Computed values

tetragonal Ni2 Np1 Si2 [I4/mmm] | PBEsol+SOC (remark: not the ground state; doubtful) | N(E) within ~0.2 eV of EF: 2.291 states/eV per atom | largest on-site spin moment: 0.025 Bohr magnetons
orthorhombic Ni2 Y1 Zn1 [Pmma], under +1.2% shear between [100] and [001] | DFT-r2SCAN | N(E) within ~0.2 eV of EF: 0.673 states/eV per atom | E_strain: 0.080 meV atom⁻¹ | shear stress: 0.199 GPa
tetragonal Ag1 Ir6 Rh1 [P4/mmm] | DFT-PBEsol | N(E) within ~0.2 eV of EF: 1.242 states/eV per atom | arithmetic mean of the Voigt and Reuss shear moduli: 162.8 GPa | polycrystalline Young's modulus (Hill): 419.2 GPa | single-crystal elastic constant C11: 512.1 GPa | single-crystal elastic constant C12: 235.6 GPa | single-crystal elastic constant C13: 244.0 GPa
tetragonal Pt3 Re1 Si4 Y2 [P-4m2], (001)-plane biaxial strain: +4.5%, cell clamped out of plane | DFT-r2SCAN | N(E) within ~0.2 eV of EF: 0.359 states/eV per atom | E_strain: 75.65 meV atom⁻¹ | mean in-plane normal stress in the tension-positive convention: 14.20 GPa
monoclinic Co3 Mn1 W1 [Cc] | GAM | N(E) within ~0.2 eV of EF: 0.980 states/eV per atom | spin polarization ratio near the Fermi energy: -32.52 % | largest on-site spin moment: 3.024 Bohr magnetons
orthorhombic Cr2 Nb6 Sn1 [Imm2], -1.5% (001) biaxial strain | DFT-r2SCAN | N(E) within ~0.2 eV of EF: 0.973 states/eV per atom | E_strain: 6.774 meV atom⁻¹ | mean in-plane normal stress in the tension-positive convention: -3.967 GPa
Sc2Cu6Ge [C2/m], -1.5% uniaxial strain along [100] | DFT-PBEsol | N(E) within ~0.2 eV of EF: 0.519 states/eV per atom | axial stress under uniaxial loading (tensile positive): -2.564 GPa
orthorhombic O4 Pd1 Pt1 Rb2 [Amm2], (100)-plane biaxial strain: +2.4%, cell clamped out of plane | DFT-r2SCAN | N(E) within ~0.2 eV of EF: 0.735 states/eV per atom | E_strain: 4.107 meV atom⁻¹ | mean in-plane normal stress in the tension-positive convention: 1.414 GPa
monoclinic Hf2 S2 Se4 V1 [Cm], +1% (001) biaxial strain | rev-vdW-DF2 | N(E) within ~0.2 eV of EF: 0.516 states/eV per atom | spin polarization ratio near the Fermi energy: 82.23 % | largest on-site spin moment: 1.202 Bohr magnetons | E_strain: 1.670 meV atom⁻¹ | mean in-plane normal stress in the tension-positive convention: 1.168 GPa
Ni3Cu2Zn3 [Immm], -3% biaxial strain in the (001) plane | SOGGA | N(E) within ~0.2 eV of EF: 0.347 states/eV per atom
hexagonal Ir9 Pt1 [P-6m2] | WC | N(E) within ~0.2 eV of EF: 1.234 states/eV per atom
trigonal Co1 Ni2 Pt1 Si5 [P3m1] | OFR2 | N(E) within ~0.2 eV of EF: 0.383 states/eV per atom
tetragonal Al5 Ir4 Mn1 [P4/mmm], lattice fixed to that of MnCo4Al5 | DFT (LDA) | N(E) within ~0.2 eV of EF: 0.271 states/eV per atom | spin polarization ratio near the Fermi energy: -49.27 % | largest on-site spin moment: 1.012 Bohr magnetons
rhombohedral Cu2 Se3 [R-3m] | DFT-r2SCAN | N(E) within ~0.2 eV of EF: 0.552 states/eV per atom
NiCu [Pm-3m] | DFT (LDA) | N(E) within ~0.2 eV of EF: 1.778 states/eV per atom | average Fermi velocity: 1.738 10⁵ m/s | spin polarization ratio near the Fermi energy: -25.55 % | largest on-site spin moment: 0.120 Bohr magnetons
orthorhombic Al1 Ga2 P3 [F222] | DFT-HSE06 | N(E) within ~0.2 eV of EF: 0.278 states/eV per atom